{"formula": "BaIr", "sg": "P63/mmc", "case": "(11-20) surface, 5.3 Å film", "xc": "HSE06", "computed band gap [eV]": 0.00}
{"formula": "LiCuAg2Cl4", "sg": "I-42m", "xc": "WC", "computed band gap [eV]": 0.89}
{"formula": "Al2BP2As(100) surface", "sg": "#119", "case": "3.6 Å thick layer", "xc": "HSE06@PBE", "computed band gap [eV]": 2.51}
{"formula": "LaCoSb2", "sg": "P4/nmm", "case": "(101) surface, 11.9 Å film", "xc": "WC", "computed band gap [eV]": 0.00}
{"formula": "intermetallic CaPd4Ga2Al(10-10) surface", "sg": "#166", "case": "3.7 Å thick layer", "xc": "HSE06", "computed band gap [eV]": 0.00}
{"formula": "VHf3NbC5", "case": "(010) film, about 9 Å thick (on the ordered crystal's own axes), with W for the outermost Nb", "xc": "HISS", "computed band gap [eV]": 0.00}
{"formula": "Li2CaAg2As2 (lithium calcium silver arsenide)", "sg": "#166", "case": "(10-11) facet, 7.5 Å thick layer", "xc": "HSE06", "computed band gap [eV]": 0.78}
{"formula": "Fe5Pt2PdNi2", "sg": "Pmmm", "case": "(110) surface, 8.5 Å film", "xc": "HSE12s", "computed band gap [eV]": 0.00}
{"formula": "vacancy-ordered double perovskite Rb2PdI6(111) surface", "case": "19.1 Å thick layer", "xc": "LAK", "computed band gap [eV]": 0.34}
{"formula": "Hf2ZrAlN (hafnium zirconium aluminum nitride)", "sg": "#36", "xc": "HSE06", "computed band gap [eV]": 0.00}
{"formula": "ordered AlP0.4As0.2Sb0.4(100) surface", "sg": "#44", "case": "4.1 Å thick layer", "xc": "HSE06", "computed band gap [eV]": 2.56}
{"formula": "SrMg2P2 (strontium magnesium phosphide)", "sg": "#164", "case": "(11-20) facet, 8.6 Å thick layer", "xc": "HSE06", "computed band gap [eV]": 2.24}